First-principles data

Within r2SCAN meta-GGA, Cd₂ScSbO₆ (No. 14) is found to have a formation energy of -2.1 eV per atom.
Zn₂Ga₂S₅ (No. 160) was studied in HSE06 hybrid DFT, where its calculated band gap equals 0.5 eV.
Within r²SCAN+rVV10, Nb3Au2 (I4/mmm) is found to have a shear modulus of 64 GPa and a Young's modulus of 174 GPa.
Within r2SCAN meta-GGA, Pr7InNb8O32 (C2) is found to have a formation energy of -3.3 eV per atom.
Within r²SCANh, Ge11CN16 (Pm) is found to have a calculated band gap of 3.1 eV.
Within r2SCAN meta-GGA, the (015) surface of Zr₃Cu₄Si₄ (No. 71) is found to have a work function of 4.2 eV.
Within r2SCAN meta-GGA, Zr₃₂C₁₆O₁₂Cl (No. 10) (spin polarization neglected) is found to have a density of 6.76 g/cm³, a cohesive energy of 7.25 eV/atom and a states at Fermi level of 0.314 per eV per atom.
Pd₂Te₃ (No. 166) was studied in r²SCAN+rVV10, where its energy of the cheapest swap of two unlike atoms equals 1.39 eV.
Be₁₅CoS₁₆ (No. 217) was studied in r2SCAN meta-GGA (remark: the magnetic order is undecided), where its magnetic moment equals 0.1 μB per atom.
The (211) surface of Nb3Si2 (P4/mbm) was studied in r2SCAN meta-GGA (remark: on (211), next to Nb), where its barrier to splitting adsorbed H2O in r2SCAN equals 0.43 eV, its energy of H2O's fragments side by side in r2SCAN equals -2.95 eV and its transition-state energy for splitting H2O in r2SCAN equals -0.752 eV.
PdCu₇ (No. 225) was studied in r2SCAN meta-GGA, where its density equals 9.57 g/cm³, its energy above competing phases equals 6 meV/atom, its cohesive energy equals 3.97 eV/atom and its states at Fermi level equals 0.26 per eV per atom.
Within r2SCAN meta-GGA, the (010) surface of ZrGa₂ (No. 65) (remark: on (010), O next to Zr, H to Ga and Zr) is found to have a barrier to splitting adsorbed H2O in r2SCAN of 0.91 eV, a barrier to splitting gaseous H2O in r2SCAN of 0.11 eV, an energy of H2O's fragments side by side in r2SCAN of -0.99 eV and a transition-state energy for splitting H2O in r2SCAN of 0.113 eV.
Within r2SCAN meta-GGA, Sr₃CoON₂ (No. 123) is found to have a shear modulus of 47 GPa and a Young's modulus of 118 GPa.
The (130) surface of SrSc₂O₄ (No. 63) was studied in the study of adsorption in HSE06+D4 (starting from r²SCAN's structures), where its adsorption energy of F by HSE06+D4 equals 0.666 eV.
Within r2SCAN meta-GGA, YMgAu (No. 189) is found to have a magnetic moment of 0.0 μB per atom.
CaYZn₁₀ (No. 47) was studied in r2SCAN meta-GGA, where its volume equals 17 Å³ per atom.
La2Al3Si (P6/mmm) was studied in r2SCAN meta-GGA, where its density equals 4.39 g/cm³, its energy above competing phases equals 2 meV/atom, its cohesive energy equals 4.53 eV/atom and its states at Fermi level equals 0.39 per eV per atom.
Within r²SCAN+rVV10, the (301) surface of LiZnAsO₄ (No. 82) is found to have a surface energy of 0.8 J/m².
The (-111) surface of CoGa7Al24N32 (Cm) was studied in r2SCAN meta-GGA, where its surface energy equals 2.3 J/m².
Ba₈Bi₁₅NbO₄₈ (No. 149) was studied in HSE06 hybrid DFT, where its calculated band gap with spin-orbit coupling equals 2.80 eV.
Sr₃Bi₂O (No. 55) (spin polarization neglected) was studied in r2SCAN meta-GGA, where its formation energy equals -1.6 eV per atom.
Within the study of doping limits (r²SCAN, against HSE06's band edges), AgZnGaTe₃ (No. 8) is found to have a n-type doping limit below the conduction-band bottom of 0.33 eV and a p-type doping limit above the valence-band top of -0.21 eV.
YInSe3 (R3m) was studied in HSE06 hybrid DFT, where its magnetic moment equals 0.0 μB per atom.
Within r2SCAN meta-GGA, LaAg₅Cd₇ (No. 44) is found to have a bulk modulus of 74 GPa.